Computed values

With vdW-DF2, we obtain for CO₂ adsorbed on the bare (110) facet of Mo (coverage 0.89 per nm², intact) (remark: at best metastable, as a reacted form is lower in r2SCAN+rVV10) a shortest bond from adsorbate C to surface Mo of 2.15 Å.